| Formula | Symmetry | Case | Functional | Result |
|---|---|---|---|---|
| DyPdSb | Pnma | - | r²SCAN | mass density 9.83 g/cm3; formation energy with respect to competing phases 99 meV per atom; Fermi-level density of states 0.06 per eV per atom |
| Mg6ScHf5N12 | P2/m | - | LDA | mass density 8.04 g/cm3; formation energy with respect to competing phases 35 meV per atom; Fermi-level density of states 0.19 per eV per atom |
| SrBi | P-62m, no. 189 | spin polarization neglected | r2SCAN+rVV10 | mass density 6.29 g/cm3; cohesive energy of the solid 3.26 eV atom⁻¹; Fermi-level density of states 0.258 per eV per atom |
| Tl2TiF6 | C2/m, no. 12 | - | r²SCAN | mass density 5.98 g/cm3; formation energy with respect to competing phases 24 meV per atom; cohesive energy of the solid 4.55 eV atom⁻¹ |